Simulation summary

splitting of adsorbed CH₃CH₂C into adsorbed CH₃CHC and one hydrogen adatom on the silicon-terminated (210) face of HfSi (axis lengths b < c < a); harmonic transition-state theory on r²SCAN+rVV10//rev-vdW-DF2 (remark: the same calculation in rev-vdW-DF2 missed its lab check on barriers); log₁₀ of the forward rate constant kf (s⁻¹) at 200 °C: 7.8; log₁₀ of the forward rate constant kf (s⁻¹) at 300 °C: 8.7; log₁₀ of the forward rate constant kf (s⁻¹) at 400 °C: 9.3; common logarithm of the rate constant of the back reaction in s⁻¹ per site, at 300 °C and unit coverages: 9.2
H-terminated Ge(100)-(2×1) (one H per dimer atom), etch step (*Ge)2(*GeH)Ge• + CF4(g) → (*Ge)2(*GeH)GeF + CF3(g) (the dangling bond taking F from CF4), 1.28 nm² cell; r²SCAN+rVV10; Ge-F distance at the transition state (a bond that the reaction forms): 2.06 Å; scissile F–C bond length in the transition structure: 1.78 Å; lower limit for the imaginary reaction-coordinate frequency of the activated complex: 576 cm^-1
gas-phase abstraction Ti(N(CH3)2)2Cl2 + SiH3 → Ti(N(CH3)2)2Cl + SiH3Cl; transition-state theory with Eckart tunneling on ωB97M-V//ωB97X-D3(BJ) (remark: not checked against measurements; overstated, as the saddle lies below the reactants); common logarithm of the high-pressure limiting rate coefficient in cm³ molecule⁻¹ s⁻¹ at 100 °C: -15.0; common logarithm of the high-pressure limiting rate coefficient in cm³ molecule⁻¹ s⁻¹ at 200 °C: -14.9; common logarithm of the high-pressure limiting rate coefficient in cm³ molecule⁻¹ s⁻¹ at 300 °C: -14.8; common logarithm of the high-pressure limiting rate coefficient in cm³ molecule⁻¹ s⁻¹ at 400 °C: -14.7
HfZrO₄ (hafnium zirconate) in Pc, Ta-Al pair (Ta(Hf)–Al(Hf)), polar orthorhombic phase, Hf and Zr in alternate (001) planes, charge +1, spin 1/2, about C1 symmetry, nucleus: O with 1 Al at 1.95 Å, 1 Zr at 2.37 Å and 1 Hf at 2.47 Å, with the most spin; HSE06; ¹⁷O principal hyperfine coupling constant (smallest in magnitude): 71.0 MHz; principal component of A(¹⁷O) with the second-largest magnitude: 71.4 MHz; largest-magnitude principal value of the ¹⁷O hyperfine tensor: -289 MHz; A_iso^core(¹⁷O): 103 MHz
bare AlN(101̄0), band of the C-H stretch of CH3 bonded to N (the 3rd highest in wavenumber of 6 such; one mode per cell) at the reacting site after the step Hf(NMe2)4 → Hf(NMe2)3* + NMe2*, 0.9 nm² cell; HSE06-D3(BJ) (remark: not checked against measurements; this method's intensities are noisy here, and weak ones by twofold or more; the product may have lower forms); infrared band strength per cell for out-of-plane polarisation: 0.2 km/mol
gallium zinc oxide (amorphous, 1 Ga per 5 Zn), O atom (neighbours Ga at 1.81 Å (which has 4 O), Zn at 1.93 Å (3 O), Zn at 1.96 Å (4 O); 2.93 Å from the defect) at an O vacancy (charge +1; the missing O was bonded to 1 Ga and 3 Zn; nearest metals Ga at 1.7 Å, Zn at 2.0 Å, Zn at 2.6 Å, Zn at 2.8 Å and Ga at 3.2 Å); HSE06 on r²SCAN geometries (remark: not checked against measurements; a learned potential made the glass; this form is never the stable one in HSE06); contact hyperfine parameter for O-17: -21.9 MHz; principal ¹⁷O hyperfine coupling constant of smallest magnitude: -14.2 MHz; principal value of A(¹⁷O) with the second-largest magnitude: -14.3 MHz; largest-magnitude principal value of the ¹⁷O hyperfine tensor: -37.1 MHz
CoSi₂ (cobalt disilicide) in Fm3̄m, Rh interstitial defect (Rhᵢ); optB86b-vdW on r²SCAN geometries (remark: not checked against measurements; it pushes an atom of Co off its site); heat of solution of Rh from bulk rhodium: -0.58 eV
GaAs (gallium monoarsenide), N-Cu pair (N(As)–Cu(Ga)), charge -2, C3v symmetry, local vibrational mode: the highest of 2, 2-fold degenerate; r²SCAN; mode frequency (harmonic): 527 cm^-1; vibrational wavenumber in the harmonic approximation using a cell with 64 sites and a single k point: 526 cm^-1; harmonic vibrational frequency with the defect's ¹⁴N replaced by ¹⁵N: 510 cm^-1
quartz (silicon(IV) oxide) in P3₂21, Li-Zr pair (Liᵢ–Zr(Si)), charge 0, spin 1/2, about C2 symmetry, nucleus: O with 2 Si at 1.62 Å, 3.51 Å from the atom with the most spin, mean of 2 alike; DD-PBE0 on HSE06 geometries; isotropic ¹⁷O HFCC: -0.95 MHz; ¹⁷O dipolar hyperfine coupling T (A∥ = a_iso + 2T): -0.39 MHz; ¹⁷O NQCC: -5.54 MHz; net spin within the atom's Voronoi cell: 0.005 electrons
Os (osmium) in P6₃/mmc, vacancy-mediated migration of Sc, on Os's site, paired with a vacancy of Os; r²SCAN; net Bader charge of the Sc atom in the transition state: 1.54 e; local magnetic moment on Sc in the transition state: 0 Bohr magnetons; relaxation volume at the saddle point: 3.5 Å^3; shortest Sc-Os interatomic distance at the saddle point: 2.68 Å
α-aluminium oxide in R3̄c, vacancy-Ge pair (Va(O)–Ge(Al)), net spin 0 μB at charge -1 and 1 μB at charge -2; HSE06; mass-weighted lattice relaxation ΔQ between the -1 and -2 charge states: 7.20 amu^½ Å; max. atomic displacement, -1/-2: 0.76 Å
Ru(0001), with a quarter layer of O in hcp hollows (2×2), reaction InMe3 → InMe2* + Me* (dissociative adsorption), 1.01 nm² cell; r²SCAN+rVV10 (remark: this method missed its lab check on barriers; a barrierless path may exist; a higher saddle may lie on the way; the saddle covers only a later part of the step; the saddle covers only part of the step; the saddle may be that of another motion); backward reaction barrier: 0.16 eV
the third transition state in the aqueous cleavage of the Si-O bond of SiF3-OSiF3 (a cluster model of SiO2) by water (helped by H3PO4), 3 further explicit waters, etchant at 1 mol/L, associative path; at this point: Si-O breaks and H transfer; B3LYP-D4/C-PCM; Si–O distance to the leaving group: 2.265 Å; magnitude of the imaginary wavenumber: 416 cm^-1
gas-phase dissociative electron attachment e⁻ + Mg(EtCp)F → MgF⁻ + EtCp; ωB97M-V//ωB97X-D3(BJ) (remark: not checked against measurements); 0 K thermochemical limit for the reaction: 2.08 eV
nitrogen substituting for oxygen near the interface of amorphous HfO₂ on amorphous In₃GaZn₂O₈, 2.6 Å into the amorphous In3GaZn2O8 from interface 1, at a site bonded to 3 In + 1 Zn; HSE06 (remark: one site in one model; its depth differs with its charge); total spin magnetic moment (q = +3): 0.00 Bohr magnetons; d_min of the N atom (bond to O, q = +3): 1.416 Å; IAO atomic charge of N for the defect in charge state +3: -0.18 e
rutile tin(IV) oxide, Bi-on-Sn substitution (Bi(Sn)), net spin 0 μB at charge +1 and 1 μB at charge 0; DD-r²SCAN; E(+1/0) - E_VBM: 2.94 eV; E_CBM - E(+1/0): 1.05 eV
gaseous MoF3(NH2), name: amidotrifluoromolybdenum; binary-encounter-Bethe (BEB) theory on G0W0 levels//ωB97X-D3(BJ) (remark: not checked against measurements); maximum total electron ionization cross section σ_max: 11.0 Å²; position of the maximum in the electron ionisation cross-section: 99 eV
TaSi2 in P6222, cleavage on the (0001) plane, C40 structure, cut between atomic planes 2.19 Å apart, with Ta and Si outermost on both sides; r²SCAN; number of broken bonds per unit area: 30.4 per nm²; elastic stiffness C′_33 (x′_3 along the plane normal): 483 GPa
indium gallium oxide (amorphous, 1 In per 1 Ga), Ga atom (bonded to 5 O; 3.51 Å from the defect) at an O vacancy with one H 3.3 Å away (charge -1; as H on metal; the missing O was bonded to 1 In and 2 Ga; the metals nearest to the vacant site are In at 1.5 Å, Ga at 1.7 Å, Ga at 2.7 Å, Ga at 3.5 Å and In at 3.7 Å); r²SCAN (remark: such values missed their lab check; a learned potential made the glass; metals trap two of the electrons, and in HSE06 such forms are almost never as stable as charge +1; the sign means little, as η is near 1); C_Q (e²qQ/h) of ⁷¹Ga: -13.1 MHz; EFG asymmetry parameter η: 0.97
solid Ir(cod)(C5H5), molecular crystal, space group P21/c, 4 formula units per primitive cell, hypothetical packing copied from the Co analogue; r²SCAN-D4//rev-vdW-DF2 (remark: the same calculation in rev-vdW-DF2 missed its lab check on differences between like compounds); enthalpy of sublimation at 298 K: 92.6 kJ/mol
GaSb (gallium(III) antimonide) in F4̄3m, under a constant hydrostatic pressure of 4 GPa, in tension along [100], other stresses relaxed, stress and strain counted from the hydrostatic state; r²SCAN; lateral strain normal to both the tensile axis and [010] at 27.5% elongation: -7.0 %; lateral strain normal to both the tensile axis and [010] at 28.7% elongation: -7.5 %; lateral strain normal to both the tensile axis and [010] at 30% elongation: -8.3 %
zinc blende Zn₀.₆₇Mg₀.₃₃O:S with S on 4.17% of anion sites, stress-free, one quasi-random Zn32Mg16O46S2 cell; r²SCAN (remark: not checked against measurements); lattice parameter a: 4.586 Å
stibnite antimony(III) sulfide, K interstitial defect (Kᵢ); DD-RSH-CAM; nearest-neighbour distance dNN of K (neighbour: S), charge +1: 2.87 Å
amorphous HfO2, reaction Hf-O + H2S → Hf-SH + H-O of one molecule with one Hf-O bond, mean over 3 typical bonds; PBE0-D3(BJ) on r²SCAN+rVV10 geometries (remark: the same calculation in r2SCAN+rVV10 missed its lab check on reaction energies; a learned potential made the glass; the search is unsure in glasses with a metal; many such bonds gave no path; at some sites the attacked bond doesn't fully break; at some sites it includes a lasting rearrangement of the glass); reaction energy ΔE referenced to the isolated molecule and the bare glass, negative if favorable: 2.66 eV
interstitial O near the interface of SiO2 on Si0.75Ge0.25(001) strained to Si, 8.5 Å into the Si0.75Ge0.25 from interface 1, bonded to 2 Si at charge 0, Fermi level at the VBM of Si0.75Ge0.25, against O2 molecules; r²SCAN (remark: one site in one model; not converged with the cell's size; not checked against measurements); E^f (q = 0): -2.98 eV
Si at the Σ3 (111)[1-10] symmetric tilt grain boundary in bcc Ta, one solute atom per 0.76 nm²; PBEsol (remark: only its sign in r2SCAN was checked against measurements); Rice-Wang ΔW_sep per solute, most favorable free-surface site on either side of the fracture (< 0 embrittling): 0.16 eV
ZnF2(110) with one added ZnF2 unit, ligand transfer F* + SiCl4 → Cl* + SiFCl3, which hands Cl to the added Zn atom (originally bonded to 5 F), 1.65 nm² cell; RPBE//r²SCAN+rVV10 (remark: not checked against measurements; the product has a lower form); net reaction energy including product desorption, relative to the separated reactants: -1.06 eV; ΔE_des of the gaseous product: -0.42 eV
interstitial-type O defect near the boundary of non-crystalline HfO₂ on non-crystalline InGa₃Zn₂O₈, 0.7 Å into the amorphous HfO2 from interface 1, bonded to 1 O at charge +2, bonded to 2 Hf + 2 Zn at charge -2; r²SCAN (remark: one site in one model; a metastable level in HSE06; the glass itself may hold the carrier; includes a wider rearrangement of the stack; not converged with the cell's size; the same calculation in HSE06 missed its lab check); Et − Ev (0/-1), a-InGa₃Zn₂O₈: 1.22 eV
4H-SiC (P63mc) with Ti on 2.78% of the C sites (1.3×10²¹ cm⁻³), periodic array of neutral dopants, site beside 4 Si (quasi-cubic), at the undoped r2SCAN lattice, site symmetry m, no spin-orbit coupling; HSE06 on r²SCAN geometries (remark: not checked against measurements); mean energy of the lowest Ti d resonance in the conduction band relative to the VBM: 3.40 eV; bottom edge of the lowest conduction-band Ti d level, measured from the VBM: 3.38 eV; top of the lowest Ti d level in the conduction band above the valence band edge: 3.41 eV; occupation of the lowest Ti d level in the conduction band: 0.0 %; localisation on the Ti atom of the lowest Ti d band in the conduction band: 36 %
low-density amorphous InGaZnO₄ (4.75 g/cm³), nearest metal to an H on metal at an O vacancy holding two H (charge 0); HSE06 on r²SCAN geometries (remark: such values missed their lab check, which had only other elements; a learned potential made the glass; some sites include a lasting rearrangement of the glass); absolute value of C_Q(¹¹⁵In), averaged over 6 In-occupied sites: 295 MHz; ¹¹⁵In nuclear quadrupole coupling constant C_Q (absolute value, minimum over 6 indium sites): 96 MHz; ¹¹⁵In nuclear quadrupole coupling constant C_Q (absolute value, maximum over 6 indium sites): 499 MHz; site-to-site variation in the absolute ¹¹⁵In quadrupole coupling constant C_Q (1σ, 6 indium sites): 162 MHz
bare Al(111) surface, ordered monolayer of the thiol C4H10S (R-SH → RS* + ½ H2, R = butyl), 3.63 molecules per nm², 1 per cell; r²SCAN+rVV10 on rev-vdW-DF2 geometries (remark: not checked against measurements); work function of the bare surface: 4.17 eV
NbC (niobium(IV) carbide) in Fm3̄m, dissolved Os, rich limits set by the pure elements or spontaneous vacancies, ignoring other compounds; optB86b-vdW on r²SCAN geometries (remark: the same calculation in r2SCAN missed its lab check; this route is in doubt); Q (V_Nb mechanism, equilibrium, Nb-rich, from the most stable site): 7.65 eV; activation energy for C-vacancy-mediated diffusion at equilibrium under Nb-rich conditions, referenced to the most stable site: 5.69 eV; activation energy for Nb-vacancy-mediated diffusion at equilibrium under C-rich conditions, referenced to the most stable site: 7.52 eV; Q (V_C mechanism, equilibrium, C-rich, from the most stable site): 6.06 eV